Computed values

[r2SCAN+rVV10] Hf(NEtMe)4 adsorbed on Ru(0001), with a quarter layer of O in hcp hollows (2×2), molecular adsorbate, areal density 0.57 nm⁻²: Bader charge on the adsorbate (net, positive for electron loss) = 0.46 e, change in work function on adsorption (ΔΦ) = -1.57 eV
[rev-vdW-DF2] incoming H atom adsorbed on Mo(110) with 7.1 Cl per nm² already on the surface, supercell area of 1.12 nm²: Bader charge on the adsorbate (net) = -0.41 e, ΔΦ_ads = 0.11 eV, wavenumber of the stiffest harmonic adsorbate mode = 1242 cm^-1